compound, functional, remark, thermochemical threshold at 0 K [eV]
gas-phase negative ion formation via e⁻ + MoF2Cl4 → MoF2Cl3 + Cl⁻, ωB97M-V//ωB97X-D3(BJ), not checked against measurements; far from the other functionals, -2.43